Simulation summary

At the LAK + Boltzmann transport with a constant mean free path level, BaPd2P2 in P4/mmm (r2SCAN structure) (remark: the same calculation in r2SCAN missed its lab check; so anisotropic that a polycrystal's value can lie far from the mean) shows an apparent carrier density from the size of the mean Hall coefficient at 295 K of 3.01 ×10²² cm⁻³ and a Hall mobility at 295 K per nm of mean free path of 0.925 cm²/(V s).
At the r²SCAN+SOC + Boltzmann transport with a constant mean free path level, La4MgIr in F-43m, cubic (at the r2SCAN equilibrium geometry) (remark: the same calculation in r2SCAN missed its lab check) shows an apparent carrier density from the size of the mean Hall coefficient at 295 K of 1.29 ×10²² cm⁻³ and a Hall mobility at 295 K per nm of mean free path of 1.00 cm²/(V s).
At the PBEsol + Boltzmann transport with a constant mean free path level, ScOsGe in P-62m, hexagonal (at the r2SCAN equilibrium geometry) (remark: the same calculation in r2SCAN missed its lab check; may not be converged; so anisotropic that a polycrystal's value can lie far from the mean; numerically unsure, as it hardly conducts in one direction) shows an apparent carrier density from the size of the mean Hall coefficient at 295 K of 1.63 ×10²² cm⁻³.
At the HSE06 + Boltzmann transport with a constant mean free path level, Au3Cd5 in I4/mcm (r2SCAN structure) (remark: the same calculation in r2SCAN missed its lab check) shows an apparent carrier density from the size of the mean Hall coefficient at 295 K of 1.22 ×10²² cm⁻³ and a Hall mobility at 295 K per nm of mean free path of 2.14 cm²/(V s).
According to PBEsol + Boltzmann transport with a constant mean free path, SrHg2 in Imma, orthorhombic (structure optimized with r2SCAN, axes chosen so that c > b > a) (remark: the same calculation in r2SCAN missed its lab check) has an apparent carrier density from the size of the mean Hall coefficient at 295 K of 6.54 ×10²² cm⁻³ and a Hall mobility at 295 K per nm of mean free path of 0.556 cm²/(V s).
At the r²SCAN+SOC + Boltzmann transport with a constant mean free path level, La3Nb2N6 in I4/mmm, tetragonal (at the r2SCAN equilibrium geometry) (remark: the same calculation in r2SCAN missed its lab check; so anisotropic that a polycrystal's value can lie far from the mean; numerically unsure, as it hardly conducts in one direction) shows an apparent carrier density from the size of the mean Hall coefficient at 295 K of 0.360 ×10²² cm⁻³.
According to HSE06 + Boltzmann transport with a constant mean free path, HfRh3 in Pm-3m (r2SCAN structure) (remark: the same calculation in r2SCAN missed its lab check) has an apparent carrier density from the size of the mean Hall coefficient at 295 K of 3.86 ×10²² cm⁻³ and a Hall mobility at 295 K per nm of mean free path of 2.01 cm²/(V s).
According to PBEsol + Boltzmann transport with a constant mean free path, rutile PtO2 in P42/mnm (r2SCAN structure) (remark: the same calculation in r2SCAN missed its lab check; it has a gap, or nearly one, in some functional, so may be no metal; the lattice has imaginary phonons at 295 K in one or more functionals) has an apparent carrier density from the size of the mean Hall coefficient at 295 K of 6.24 ×10²² cm⁻³ and a Hall mobility at 295 K per nm of mean free path of 0.599 cm²/(V s).
According to r²SCAN+SOC + Boltzmann transport with a constant mean free path, LaAuSb2 in P4/nmm, tetragonal (at the r2SCAN equilibrium geometry) (remark: the same calculation in r2SCAN missed its lab check; without dispersion, so weakly bound layers or chains may lie too far apart; the mean Hall coefficient's sign depends on the scattering that is assumed; so anisotropic that a polycrystal's value can lie far from the mean) has an apparent carrier density from the size of the mean Hall coefficient at 295 K of 2.18 ×10²² cm⁻³ and a Hall mobility at 295 K per nm of mean free path of 1.08 cm²/(V s).
According to LAK + Boltzmann transport with a constant mean free path, BaZn2Si2 in I4/mmm, tetragonal (at the r2SCAN equilibrium geometry) (remark: the same calculation in r2SCAN missed its lab check) has an apparent carrier density from the size of the mean Hall coefficient at 295 K of 1.05 ×10²² cm⁻³ and a Hall mobility at 295 K per nm of mean free path of 1.92 cm²/(V s).
According to PBEsol + Boltzmann transport with a constant mean free path, filled β-Mn-type Mo3Ni2N (at the r2SCAN equilibrium geometry) (remark: the same calculation in r2SCAN missed its lab check; may not be converged) has an apparent carrier density from the size of the mean Hall coefficient at 295 K of 8.40 ×10²² cm⁻³ and a Hall mobility at 295 K per nm of mean free path of 0.194 cm²/(V s).
According to PBEsol + Boltzmann transport with a constant mean free path, ScSn2 in I41/amd, tetragonal (at the r2SCAN equilibrium geometry) (remark: the same calculation in r2SCAN missed its lab check; so anisotropic that a polycrystal's value can lie far from the mean) has an apparent carrier density from the size of the mean Hall coefficient at 295 K of 3.68 ×10²² cm⁻³ and a Hall mobility at 295 K per nm of mean free path of 1.02 cm²/(V s).
At the LAK + Boltzmann transport with a constant mean free path level, ScRuSi in P-62m (r2SCAN structure) (remark: the same calculation in r2SCAN missed its lab check; the mean Hall coefficient's sign depends on the scattering that is assumed; so anisotropic that a polycrystal's value can lie far from the mean) shows an apparent carrier density from the size of the mean Hall coefficient at 295 K of 4.37 ×10²² cm⁻³.
At the LAK + Boltzmann transport with a constant mean free path level, VRh3 in Pm-3m, cubic (at the r2SCAN equilibrium geometry) (remark: the same calculation in r2SCAN missed its lab check) shows an apparent carrier density from the size of the mean Hall coefficient at 295 K of 9.36 ×10²² cm⁻³ and a Hall mobility at 295 K per nm of mean free path of 0.709 cm²/(V s).
According to HSE06 + Boltzmann transport with a constant mean free path, Hf2NiP in P21/m (r2SCAN structure, axes b < a < c) (remark: the same calculation in r2SCAN missed its lab check; so anisotropic that a polycrystal's value can lie far from the mean) has an apparent carrier density from the size of the mean Hall coefficient at 295 K of 1.31 ×10²² cm⁻³ and a Hall mobility at 295 K per nm of mean free path of 2.18 cm²/(V s).
At the LAK + Boltzmann transport with a constant mean free path level, Li3Al2 in R-3m (r2SCAN structure) (remark: the same calculation in r2SCAN missed its lab check) shows an apparent carrier density from the size of the mean Hall coefficient at 295 K of 1.59 ×10²² cm⁻³ and a Hall mobility at 295 K per nm of mean free path of 2.29 cm²/(V s).
At the LAK + Boltzmann transport with a constant mean free path level, La3Pd5Si in Imma, orthorhombic (relaxed using the r2SCAN functional, a the shortest axis and b the longest) (remark: the same calculation in r2SCAN missed its lab check) shows an apparent carrier density from the size of the mean Hall coefficient at 295 K of 1.15 ×10²² cm⁻³ and a Hall mobility at 295 K per nm of mean free path of 1.70 cm²/(V s).
According to HSE06 + Boltzmann transport with a constant mean free path, SrRh6As4 in P-6m2 (r2SCAN structure) (remark: the same calculation in r2SCAN missed its lab check) has an apparent carrier density from the size of the mean Hall coefficient at 295 K of 12.3 ×10²² cm⁻³ and a Hall mobility at 295 K per nm of mean free path of 0.267 cm²/(V s).
At the PBEsol + Boltzmann transport with a constant mean free path level, Ba3Pb5 in Cmcm, orthorhombic (structure optimized with r2SCAN, axes chosen so that c > a > b) (remark: the same calculation in r2SCAN missed its lab check) shows an apparent carrier density from the size of the mean Hall coefficient at 295 K of 7.34 ×10²² cm⁻³ and a Hall mobility at 295 K per nm of mean free path of 0.219 cm²/(V s).
According to LAK + Boltzmann transport with a constant mean free path, C40 TaGe2 (at the r2SCAN equilibrium geometry) (remark: the same calculation in r2SCAN missed its lab check) has an apparent carrier density from the size of the mean Hall coefficient at 295 K of 1.57 ×10²² cm⁻³ and a Hall mobility at 295 K per nm of mean free path of 2.28 cm²/(V s).
At the r²SCAN+SOC + Boltzmann transport with a constant mean free path level, BaPtSn3 in I4mm, tetragonal (at the r2SCAN equilibrium geometry) (remark: the same calculation in r2SCAN missed its lab check) shows an apparent carrier density from the size of the mean Hall coefficient at 295 K of 4.68 ×10²² cm⁻³ and a Hall mobility at 295 K per nm of mean free path of 0.569 cm²/(V s).
According to r²SCAN + Boltzmann transport with a constant mean free path, Sr3Al2Si2 in Immm, orthorhombic (structure optimized with r2SCAN, axes chosen so that c > b > a) (remark: this method missed its lab check; so anisotropic that a polycrystal's value can lie far from the mean) has an apparent carrier density from the size of the mean Hall coefficient at 295 K of 5.12 ×10²² cm⁻³ and a Hall mobility at 295 K per nm of mean free path of 0.281 cm²/(V s).
At the r²SCAN+SOC + Boltzmann transport with a constant mean free path level, YPt2Si2 in I4/mmm, tetragonal (at the r2SCAN equilibrium geometry) (remark: the same calculation in r2SCAN missed its lab check) shows an apparent carrier density from the size of the mean Hall coefficient at 295 K of 4.64 ×10²² cm⁻³ and a Hall mobility at 295 K per nm of mean free path of 1.11 cm²/(V s).
At the HSE06 + Boltzmann transport with a constant mean free path level, YTe3 in Cmcm, orthorhombic (relaxed using the r2SCAN functional, a the shortest axis and b the longest) (remark: the same calculation in r2SCAN missed its lab check; without dispersion, so weakly bound layers or chains may lie too far apart; so anisotropic that a polycrystal's value can lie far from the mean; numerically unsure, as it hardly conducts in one direction) shows an apparent carrier density from the size of the mean Hall coefficient at 295 K of 1.88 ×10²² cm⁻³.